Computed values

monoclinic Zr2LaNaO6 (space group C2/c, no. 15) by PBEsol → energy relative to the R3 phase 126.3 meV per atom